Calculated properties

At the r2SCAN+rVV10 level, wz-GaN:Ca,Ge with 4.17% Ca and 4.17% Ge as percentages of all cation sites (stress-free, one quasi-random Ga44Ca2Ge2N48 cell, uniform polarization reversal through the layered hexagonal structure) shows a mean anion–cation relative displacement of 1.277 angstrom and an effective charge per anion over the polarisation reversal path of -2.97 e.

According to r2SCAN+rVV10, Sr-doped, O-deficient Pca2_1 HfO2 with Sr on 3.12% of cation sites and O vacancies on 1.56% (charge-compensating) plus 1.56% (uncompensated) of the O sites (stress-free, one quasi-random Hf31SrO62 cell, uniform polarization reversal with oxygen crossing the cation planes, through Pbcm) has a mean anion–cation relative displacement of 0.693 angstrom and an effective charge per anion over the polarisation reversal path of -2.04 e.

According to r2SCAN+rVV10, polar orthorhombic (Pca21) HfO2 with Sn on 6.25% of the cation sites ((111) film at -2% biaxial strain, one quasi-random Hf30Sn2O64 cell, uniform polarization reversal through the tetragonal structure) has a mean anion–cation relative displacement of 0.590 angstrom and an effective charge per anion over the polarisation reversal path of -1.95 e.

At the r2SCAN+rVV10 level, ZrO2, polar orthorhombic phase (Pca21) ((011) film at +1% biaxial strain, uniform polarization reversal with the polar and spacer layers swapping roles) shows a mean anion–cation relative displacement of 0.558 angstrom and an effective charge per anion over the polarisation reversal path of -1.96 e.

According to r2SCAN+rVV10, Be-substituted polar orthorhombic ZrO2 with Be on 3.12% of cation sites and 1.56% of the O sites vacant to compensate it ((001) film at -2% biaxial strain, one quasi-random Zr31BeO63 cell, uniform polarization reversal through the tetragonal structure) has a mean anion–cation relative displacement of 0.558 angstrom and an effective charge per anion over the polarisation reversal path of -2.06 e.

According to r2SCAN+rVV10, polar orthorhombic (Pca21) HfO2 with Sr on 6.25% of the cation sites and Nb on 12.5% of the cation sites (stress-free, one quasi-random Hf26Nb4Sr2O64 cell, uniform polarization reversal with oxygen crossing the cation planes, through Pbcm) has a mean anion–cation relative displacement of 0.750 angstrom and an effective charge per anion over the polarisation reversal path of -2.02 e.

According to r2SCAN+rVV10, polar orthorhombic (Pca21) ZrO2 with Sn on 6.25% of the cation sites ((111) film at +2% biaxial strain, one quasi-random Zr30Sn2O64 cell, uniform polarization reversal through the tetragonal structure) has a mean anion–cation relative displacement of 0.493 angstrom and an effective charge per anion over the polarisation reversal path of -1.94 e.

According to r2SCAN+rVV10, polar orthorhombic (Pca21) Hf0.5Zr0.5O2 with Ta on 12.5% of the cation sites and N on 6.25% of the anion sites (stress-free, one quasi-random Hf14Zr14Ta4O60N4 cell, uniform polarization reversal with oxygen crossing the cation planes, through Pbcm) has a mean anion–cation relative displacement of 0.687 angstrom and an effective charge per anion over the polarisation reversal path of -2.03 e.

According to r2SCAN+rVV10, polar orthorhombic (Pca21) HfO2 with Ti on 6.25% of the cation sites ((001) film at +1% biaxial strain, one quasi-random Hf30Ti2O64 cell, uniform polarization reversal with the polar and spacer layers swapping roles) has a mean anion–cation relative displacement of 0.535 angstrom and an effective charge per anion over the polarisation reversal path of -1.91 e.

According to r2SCAN+rVV10, Sr-substituted polar orthorhombic HfO2 with Sr on 6.25% of cation sites and 3.12% of the O sites vacant to compensate it ((111) film at 0% biaxial strain, one quasi-random Hf30Sr2O62 cell, uniform polarization reversal with oxygen crossing the cation planes, through Pbcm) has a mean anion–cation relative displacement of 0.677 angstrom and an effective charge per anion over the polarisation reversal path of -2.02 e.

At the r2SCAN+rVV10 level, Mg-substituted polar orthorhombic Hf0.5Zr0.5O2 with Mg on 3.12% of cation sites and 1.56% of the O sites vacant to compensate it ((001) film at +1% biaxial strain, one quasi-random Zr16Hf15MgO63 cell, uniform polarization reversal through the tetragonal structure) shows a mean anion–cation relative displacement of 0.520 angstrom and an effective charge per anion over the polarisation reversal path of -1.92 e.

According to r2SCAN+rVV10, polar orthorhombic (Pca21) HfO2 with Al on 3.12% of the cation sites and V on 3.12% of the cation sites (stress-free, one quasi-random Hf30AlVO64 cell, uniform polarization reversal through the tetragonal structure) (remark: the tetragonal structure is distorted) has a mean anion–cation relative displacement of 0.513 angstrom and an effective charge per anion over the polarisation reversal path of -1.93 e.